Computed values

amorphous InGaZnO4, Ga atom (with a share of the trapped electrons; neighbours O at 1.86, 1.95 and 1.96 Å; nearest metal Zn at 2.80 Å; 3.11 Å from the defect) at an O vacancy holding one H (charge -1; as H on metal; the missing O was bonded to 2 Ga and 1 Zn; nearest metals Ga at 1.9 Å, Zn at 2.5 Å, Ga at 2.9 Å, Ga at 3.1 Å and In at 3.6 Å) by r2SCAN meta-GGA (remark: such values missed their lab check; a learned potential made the glass; metals trap two of the electrons, and in HSE06 such forms are almost never as stable as charge +1; includes a lasting rearrangement of the glass; the sign means little, as η is near 1) -> ⁷¹Ga quadrupole coupling C_Q (eQV_zz/h) -13.9 MHz, quadrupolar asymmetry parameter ηQ 0.97